crystal, symmetry, system, theory, calculated maximum bandgap in the neighbourhood of the Fermi energy [eV], calculated gap between the highest occupied and lowest unoccupied levels [eV], measured
kyanite (Al2SiO5), -, "substitutional cadmium on the aluminum site (site 3 of 4), sublattice concentration 1/8", TPSS, 4.649, 0.184, "undoped Al2SiO5 (kyanite, P-1): band gap = 9.4 eV (300 K, normal-incidence specular reflectance)"
MgCdZnO3, P3m1, "Li substituting for Zn, 1 in 4", GGA-PBE, 1.226, 0.000, -
Mg3ZnO4, "Pm-3m, cubic", "neutral zinc vacancy, 32 atoms per supercell", GGA-PBE, 2.941, 0.000, -
GeBi4Te7, "P-3m1, trigonal", "neutral tellurium vacancy (site 2 of 4), 36 atoms per supercell", HSE06@PBE, 0.394, 0.394, undoped GeBi4Te7 (P-3m1): band gap = 0.22 eV (0 K)